Computed values

According to HSE06, MgCd3S4 (R3m) (under biaxial strain of -4.5% in the (10-10) plane, other dimensions fixed) (remark: without LO-TO splitting) has a maximum zone-center phonon frequency (no LO-TO splitting) of 410 cm^-1.